When the Pt_{Si} defect in 4H-carborundum (lattice site of multiplicity 2 and Wyckoff letter b, bonded to 4 C, bond lengths averaging 1.89 Å) is calculated with DD-RSH-CAM, the zero-phonon line for hole capture in charge state -1 is 1.80 eV, the Franck–Condon shift for hole capture at charge -1 is 0.29 eV, the avg. phonon energy (h⁺ capture at q = -1) is 89 meV, the S (Huang–Rhys, lower bound) for h⁺ capture at q = -1 is 3.3, the classical barrier for nonradiative hole capture in charge state -1 is 1.96 eV and the emission peak energy for radiative hole capture in charge state -1 is 1.51 eV.
When the Gd_{Si} defect in sinoite (disilicon dinitride oxide) is calculated with HSE06 (remark: not checked against measurements), the zero-phonon line energy E_ZPL for capture of an electron by the defect with charge 0 is 5.52 eV, the Franck–Condon relaxation energy on electron trapping by the 0 charge state is 1.46 eV, the avg. phonon energy (e⁻ capture at q = 0) is 78 meV, the classical electron capture barrier ΔEb (initial charge 0) is 2.84 eV, the Eem (radiative e⁻ capture, initial charge 0) is 4.07 eV and the photoluminescence linewidth at room temperature for recombination of a conduction-band electron with the defect in charge state 0 is 0.83 eV.
We ran HSE06 on interstitial Si in α-Al2O3 in R-3c (remark: a lower state may be missing; this method missed its lab check on levels) and found that its zero-phonon line for hole capture in charge state +3 is 4.14 eV, its Franck–Condon shift for hole capture at charge +3 is 2.38 eV, its emission peak energy for radiative hole capture in charge state +3 is 1.75 eV and its PL FWHM (300 K, hole capture, initial charge +3) is 1.01 eV.
When the P_{i} defect in rutile titanium(IV) oxide is calculated with DD-RSH-CAM (remark: a lower state may be missing; an unsure finite-size correction; this method missed its lab check on levels), the zero-phonon line for hole capture in charge state +4 is 3.80 eV, the Franck–Condon shift for hole capture at charge +4 is 1.41 eV, the avg. phonon energy (h⁺ capture at q = +4) is 83 meV, the S (Huang–Rhys, lower bound) for h⁺ capture at q = +4 is 17.0, the classical barrier for nonradiative hole capture in charge state +4 is 1.01 eV and the emission peak energy for radiative hole capture in charge state +4 is 2.39 eV.
We ran DD-RSH-CAM on Re on Mg's site in MgO in Fm-3m and found that its zero-phonon line for hole capture in charge state +1 is 5.02 eV, its Franck–Condon shift for hole capture at charge +1 is 1.29 eV, its avg. phonon energy (h⁺ capture at q = +1) is 81 meV, its S (Huang–Rhys, lower bound) for h⁺ capture at q = +1 is 16.0, its classical barrier for nonradiative hole capture in charge state +1 is 2.70 eV and its emission peak energy for radiative hole capture in charge state +1 is 3.73 eV.
When the B_{Mo} defect in 2H-molybdenum(IV) sulfide is calculated with HSE06 (remark: not checked against measurements), the zero-phonon line energy E_ZPL for capture of an electron by the defect with charge 0 is 1.15 eV, the Franck–Condon relaxation energy on electron trapping by the 0 charge state is 0.06 eV, the Eem (radiative e⁻ capture, initial charge 0) is 1.09 eV and the photoluminescence linewidth at room temperature for recombination of a conduction-band electron with the defect in charge state 0 is 0.13 eV.
We ran DD-RSH-CAM on the Hf_{Ga} defect in GaAl7N8 in Cm, #8 (atomically ordered alloy) (remark: a lower state may be missing; this method missed its lab check on levels) and found that its zero-phonon line for hole capture in charge state 0 is 5.42 eV, its Franck–Condon shift for hole capture at charge 0 is 1.10 eV, its avg. phonon energy (h⁺ capture at q = 0) is 75 meV, its S (Huang–Rhys, lower bound) for h⁺ capture at q = 0 is 14.7, its classical barrier for nonradiative hole capture in charge state 0 is 4.22 eV and its emission peak energy for radiative hole capture in charge state 0 is 4.31 eV.
When the Ti_{i} defect in In4AsP3 in P-43m, #215 (atomically ordered alloy) is calculated with r2SCAN+rVV10 with HSE06 band edges (remark: a lower state may be missing; a charge may not be stable), the zero-phonon line energy E_ZPL for capture of an electron by the defect with charge +3 is 0.67 eV, the Franck–Condon relaxation energy on electron trapping by the +3 charge state is 0.16 eV, the avg. phonon energy (e⁻ capture at q = +3) is 24 meV, the lower bound on the Huang–Rhys factor S for electron capture in charge state +3 is 6.4, the classical electron capture barrier ΔEb (initial charge +3) is 0.42 eV and the photoluminescence linewidth at room temperature for recombination of a conduction-band electron with the defect in charge state +3 is 0.22 eV.
When interstitial Ni in cubic BAs in F-43m is calculated with HSE06 (remark: a lower state may be missing; this method missed its lab check on levels), the zero-phonon line energy E_ZPL for capture of an electron by the defect with charge +1 is 1.54 eV, the Franck–Condon relaxation energy on electron trapping by the +1 charge state is 0.10 eV, the avg. phonon energy (e⁻ capture at q = +1) is 52 meV, the lower bound on the Huang–Rhys factor S for electron capture in charge state +1 is 1.9, the classical electron capture barrier ΔEb (initial charge +1) is 5.30 eV and the Eem (radiative e⁻ capture, initial charge +1) is 1.44 eV.
We ran r2SCAN with HSE06 band edges on the Cr_{Zr} defect in monoclinic zirconium oxide in P21/c, #14 (remark: this method missed its lab check on levels) and found that its zero-phonon line energy E_ZPL for capture of an electron by the defect with charge 0 is 3.29 eV, its Franck–Condon relaxation energy on electron trapping by the 0 charge state is 1.08 eV, its avg. phonon energy (e⁻ capture at q = 0) is 73 meV, its lower bound on the Huang–Rhys factor S for electron capture in charge state 0 is 14.7, its classical electron capture barrier ΔEb (initial charge 0) is 1.13 eV and its photoluminescence linewidth at room temperature for recombination of a conduction-band electron with the defect in charge state 0 is 0.70 eV.
When the Ge_{Te} defect in zinc telluride is calculated with DD-RSH-CAM, the zero-phonon line energy E_ZPL for capture of an electron by the defect with charge -1 is 1.32 eV, the Franck–Condon relaxation energy on electron trapping by the -1 charge state is 0.35 eV, the avg. phonon energy (e⁻ capture at q = -1) is 23 meV, the lower bound on the Huang–Rhys factor S for electron capture in charge state -1 is 15.5, the classical electron capture barrier ΔEb (initial charge -1) is 0.67 eV and the Eem (radiative e⁻ capture, initial charge -1) is 0.97 eV.
When the Co_{i} defect in YAl3N4 in Cm, #8 (atomically ordered alloy) is calculated with r2SCAN with HSE06 band edges (remark: a lower state may be missing; a charge may not be stable), the zero-phonon line energy E_ZPL for capture of an electron by the defect with charge +2 is 2.34 eV, the Franck–Condon relaxation energy on electron trapping by the +2 charge state is 1.26 eV and the photoluminescence linewidth at room temperature for recombination of a conduction-band electron with the defect in charge state +2 is 0.68 eV.
We ran r2SCAN+rVV10 with HSE06 band edges on the Ge_{B} defect in hexagonal boron nitride (remark: this method missed its lab check on levels) and found that its zero-phonon line energy E_ZPL for capture of an electron by the defect with charge +1 is 2.77 eV, its Franck–Condon relaxation energy on electron trapping by the +1 charge state is 2.08 eV, its avg. phonon energy (e⁻ capture at q = +1) is 39 meV, its lower bound on the Huang–Rhys factor S for electron capture in charge state +1 is 53.4 and its classical electron capture barrier ΔEb (initial charge +1) is 0.06 eV.
When Ru on Mo's site in 2H-MoTe2 in P63/mmc is calculated with DD-RSH-CAM, the zero-phonon line energy E_ZPL for capture of an electron by the defect with charge +1 is 0.75 eV, the Franck–Condon relaxation energy on electron trapping by the +1 charge state is 0.09 eV, the avg. phonon energy (e⁻ capture at q = +1) is 20 meV, the lower bound on the Huang–Rhys factor S for electron capture in charge state +1 is 4.5, the classical electron capture barrier ΔEb (initial charge +1) is 1.18 eV and the Eem (radiative e⁻ capture, initial charge +1) is 0.66 eV.
We ran DD-RSH-CAM on the Ti_{i} defect in beta-gallia (remark: a lower state may be missing; this method missed its lab check on levels) and found that its zero-phonon line for hole capture in charge state +3 is 3.65 eV, its Franck–Condon shift for hole capture at charge +3 is 1.63 eV, its avg. phonon energy (h⁺ capture at q = +3) is 73 meV, its classical barrier for nonradiative hole capture in charge state +3 is 0.62 eV, its emission peak energy for radiative hole capture in charge state +3 is 2.02 eV and its PL FWHM (300 K, hole capture, initial charge +3) is 0.86 eV.
We ran r2SCAN with HSE06 band edges on the Au_{Hf} defect in hafnium zirconate in P-1, #2 (atomically ordered alloy) (remark: a charge may not be stable) and found that its zero-phonon line for hole capture in charge state -2 is 3.28 eV, its Franck–Condon shift for hole capture at charge -2 is 1.09 eV, its avg. phonon energy (h⁺ capture at q = -2) is 63 meV, its S (Huang–Rhys, lower bound) for h⁺ capture at q = -2 is 17.2, its classical barrier for nonradiative hole capture in charge state -2 is 1.10 eV and its PL FWHM (300 K, hole capture, initial charge -2) is 0.67 eV.